Computed values

Calculations on Fe(BF4)F (P4/n) with PBEsol+U+V yield a d-orbital contribution to the valence band maximum from PBEsol+U+V of 89 %, an average linear-response Hubbard U of 7.15 eV and an average metal–ligand intersite Hubbard V from linear response of 1.33 eV.
With PBEsol+U+V, we obtain for CoS2O7 (C2) a d-orbital contribution to the valence band maximum from PBEsol+U+V of 2 %, an average linear-response Hubbard U of 8.62 eV and an average metal–ligand intersite Hubbard V from linear response of 1.32 eV.